With DFT-r2SCAN, we obtain for Ca<sub>2</sub>Fe<sub>2</sub>Co<sub>3</sub>C<sub>4</sub> (space group Fmmm) an ω<sub>p</sub> of 1.99 eV, an RMS Fermi velocity of 3.21 ×10⁵ m/s, a figure of merit ρ<sub>0λ</sub> of 41.7 ×10⁻¹⁶ Ω m², a lowest Drude plasma frequency of 1.72 eV, a maximum plasma frequency of 2.12 eV and an electrical resistivity times electron mean free path (ρ·λ) for transport along the best axis of 35.8 ×10⁻¹⁶ Ω m².